Simulation summary

AlSe (space group Fm-3m), on the lattice of InSe
functional: OFR2
DOS within ~0.2 eV of EF: 0.545 states/eV per atom
average Fermi velocity: 7.320 10⁵ m/s

SrAu4In (space group #216)
functional: rSCAN
DOS within ~0.2 eV of EF: 0.547 states/eV per atom

Tl4Pt2S2TeSe (space group #8)
functional: GGA-PBEsol
DOS within ~0.2 eV of EF: 0.132 states/eV per atom

Li2Al (space group #63)
functional: OFR2
DOS within ~0.2 eV of EF: 0.255 states/eV per atom

ScPt2Si2 (space group #12)
functional: HSE
DOS within ~0.2 eV of EF: 0.250 states/eV per atom
Hill shear modulus: 68.44 GPa
isotropic Young's modulus in the Voigt–Reuss–Hill (VRH) scheme: 181.3 GPa
Poisson's ratio νH in the Hill approximation: 0.325
longitudinal wave velocity of the polycrystalline aggregate: 5.149 km s⁻¹
transverse sound velocity vt of the polycrystalline aggregate: 2.623 km s⁻¹

VPd2Pt (space group P4/mmm), -2.4% biaxial strain in the (100) plane
functional: HISS
remark: doubtful: the cells may be in different spin or electronic states, so their differences needn't come from the stated change
DOS within ~0.2 eV of EF: 0.378 states/eV per atom
spin polarization near EF: 4.54 %
maximum local spin moment: 1.875 μ_B
E_strain: -1.837 meV atom⁻¹
avg. in-plane stress (+ = tension): -5.641 GPa

CaAlF6 (space group #225), ε = +1.5% along [111], all other strain components zero
functional: GGA-PBEsol
DOS within ~0.2 eV of EF: 1.401 states/eV per atom
E_strain: 0.865 meV atom⁻¹
uniaxial stress (+ tensile, − compressive): 1.014 GPa

Os2S5 (space group #12)
functional: GGA-PBEsol
remark: doubtful
DOS within ~0.2 eV of EF: 0.348 states/eV per atom